Crystal; Symmetry; System; Method; Remark; Result
electron-impact ion-pair formation from gas-phase GaCl2(OSiH3) giving GaCl(OSiH3)⁺ and Cl⁻; -; -; CCSD(T)//ωB97X-D3(BJ); not checked against measurements; thermochemical threshold at 0 K 8.50 eV
3C-SiC; F-43m; vacancy of C, in its lowest form at each charge; HSE06; not checked against measurements; "minimum principal component of the elastic dipole tensor for q = 0 (positive = expansive) -10.9 eV; intermediate eigenvalue of the elastic dipole tensor in charge state 0 (positive for lattice expansion) -10.9 eV; maximum eigenvalue of the elastic dipole tensor P_ij for q = 0 (positive = expansive) 12.0 eV"
free-standing HfO2 slab (parent phase: tetragonal P42/nmc, orientation: (110), cation layers: 6); -; indexed on a 3.6 × 3.6 × 5.2 Å cell, with 1 × (O replaced by 2 F) on each face per 26 Å² cell; PBEsol on r²SCAN+rVV10 geometries; "not checked against measurements; it may have no barrier to the lower form; only metastable"; "surface energy σ (mean of both faces, relative to the crystal and free HF and H2O at 0 K) 0.39 J m⁻²; relative energy ΔE with the bulk m-phase (P21/c) and isolated HF and H2O at 0 K as reference states 238.9 meV per cation; magnitude of the vacuum-level step across the film 0.11 eV"
gaseous Au(PH3); -; name: (phosphine)gold; ωB97M-V without VV10//ωB97X-D3(BJ); -; electric dipole moment 3.92 D